Calculated properties

Formula & Symmetry & Theory & Result \\
\hline
Sc2MnAlC & P4/mmm & DFT (r2SCAN) & resistivity times mean free path along worst axis 35.8 ×10⁻¹⁶ Ω m² \\
eta-diiron carbide & - & DFT (r2SCAN) & resistivity times mean free path along worst axis 13.5 ×10⁻¹⁶ Ω m²; spin polarisation of current -13 % \\
SrNiIrZn & R3m & DFT (r2SCAN) & resistivity times mean free path along worst axis 55.4 ×10⁻¹⁶ Ω m² \\
CrMo4 & I4/m, no. 87 & DFT (r2SCAN) & resistivity times mean free path along worst axis 14.9 ×10⁻¹⁶ Ω m² \\
Au4PdMn & C2/m, no. 12 & DFT (r2SCAN) & resistivity times mean free path along worst axis 19.0 ×10⁻¹⁶ Ω m² \\
Pt6RhBa3B2 & R-3m, no. 166 & DFT (r2SCAN) & resistivity times mean free path along worst axis 33.2 ×10⁻¹⁶ Ω m² \\
Pt3Rh3W2 & Pm, no. 6 & DFT (r2SCAN) & resistivity times mean free path along worst axis 15.8 ×10⁻¹⁶ Ω m² \\
SrPt2Al9 & I41/amd & DFT (r2SCAN) & resistivity times mean free path along worst axis 43.9 ×10⁻¹⁶ Ω m² \\
HgRu2Y3 & P4/mmm, no. 123 & DFT (r2SCAN) & resistivity times mean free path along worst axis 12.7 ×10⁻¹⁶ Ω m² \\
CoMg2La2 & P4/mmm, no. 123 & DFT (r2SCAN) & resistivity times mean free path along worst axis 21.5 ×10⁻¹⁶ Ω m²; spin polarisation of current 0.0 % \\
Ca2Pd5Zn2Bi & P4/mbm & DFT (r2SCAN) & resistivity times mean free path along worst axis 41.6 ×10⁻¹⁶ Ω m² \\
ordered Hf0.5Ti1.5C & P-3m1, no. 164 & DFT (r2SCAN) & resistivity times mean free path along worst axis 28.2 ×10⁻¹⁶ Ω m² \\
Ra4YMn3O12 & R-3m & r2SCAN+U & resistivity times mean free path along worst axis 82.7 ×10⁻¹⁶ Ω m²; spin polarisation of current 97 % \\
InIr4La8 & C2/m, no. 12 & DFT (r2SCAN) & resistivity times mean free path along worst axis 40.6 ×10⁻¹⁶ Ω m² \\
Rh3B & Imm2, no. 44 & DFT (r2SCAN) & resistivity times mean free path along worst axis 10.4 ×10⁻¹⁶ Ω m²; spin polarisation of current 1 % \\
CrSc2C3 & Pbam, no. 55 & DFT (r2SCAN) & resistivity times mean free path along worst axis 46.9 ×10⁻¹⁶ Ω m²; spin polarisation of current 8 % \\